{"compound": "HgBeZn2S2Se2", "space_group": "P2, No. 3", "method": "HISS", "hole effective mass (harmonic mean over directions) [m0]": 0.365, "VRH shear modulus G [GPa]": 33.38, "E_VRH [GPa]": 87.09, "highest Γ-point phonon frequency of the simulation cell [1/cm]": 472.4, "excess enthalpy over a mechanical mixture of Cmm2 HgZn3S2Se2 and Cmm2 HgBe3S2Se2 [meV per atom]": 1.831, "Hill-averaged Poisson ratio": 0.305}